First-principles data

When monoclinic (H3O)2SnCl6·8H2O (P21/c, #14) is calculated with r2SCAN+rVV10, the effective mass of electrons is 5.70 m₀.
When Rb2MnCl5 (I4mm) is calculated with r2SCAN+U+rVV10, the effective mass of electrons is 3.70 m₀.
We ran r2SCAN+rVV10 on Mg3Ge2O5(OH)4 (P31m) and found that its effective mass of electrons is 0.50 m₀.
We ran r2SCAN meta-GGA on monoclinic Hf2CuLi3Se6 (C2/m, #12) and found that its effective mass of electrons is 0.66 m₀.
We ran r2SCAN+rVV10 on orthorhombic CuAgI2 (Pmn21, #31) and found that its effective mass of electrons is 0.19 m₀.
We ran r2SCAN+U on monoclinic MgFe4P4O16 (Pm, #6) and found that its effective mass of electrons is 41.00 m₀.
When monoclinic TmPm2Cs3Te6 (C2/m, #12) is calculated with r2SCAN+rVV10, the effective mass of electrons is 0.47 m₀.
We ran r2SCAN+rVV10 on orthorhombic LaI3 (Cmcm, #63) and found that its effective mass of electrons is 1.40 m₀.
We ran r2SCAN+rVV10 on MgHgTe2 (R3m) and found that its effective mass of electrons is 0.07 m₀.
We ran r2SCAN+rVV10 on rhombohedral Sr8BaAs6 (R-3, #148) and found that its effective mass of electrons is 0.56 m₀.
We ran r2SCAN+rVV10 on C5H9N3O (P21/c) and found that its effective mass of electrons is 7.40 m₀.
When monoclinic C4H14Br2N2 (P21/c, #14) is calculated with r2SCAN+rVV10, the effective mass of electrons is 0.97 m₀.